tetragonal In2 Pt1 (I4/mcm, no. 140) / r2SCAN+rVV10 (remark: doubtful: it includes the strain energy of another functional's geometry) / heat of formation -0.5 eV/atom
monoclinic F3 Ga4 P3 (Cm, no. 8) / PBEsol (remark: doubtful: the cells may differ in a second way, such as a distortion that only some of them made, so their differences needn't come from the stated change) / m$_{h}$* (harmonic average over directions) 0.299 m_0
orthorhombic ordered Mg$_{0.5}$Hg$_{0.5}$Te (Fdd2, no. 43) / SevenNet-0 (machine-learned potential) / cell volume per atom 36 Å3/atom
triclinic C$_{12}$H$_{14}$Cl$_{2}$N$_{2}$O$_{8}$ (P$\bar{1}$, no. 2), at p = 3 GPa / GW (G0W0 from r2SCAN) / theoretical direct gap E$_{g}$,dir 6.104 eV